RPBE//rev-vdW-DF2 predicts that CH2C(O)CHCC(CC)CC adsorbed on Ru(10-11) (remark: the same calculation in rev-vdW-DF2 missed its lab check) has a formation energy (against CH4(g), H2O(g) and H2(g)) of 13.45 eV.
rev-vdW-DF2 predicts that CH3C(CH)N(ads) on Mo(111) (remark: this method missed its lab check) has a formation energy (against CH4(g), NH3(g) and H2(g)) of 1.16 eV.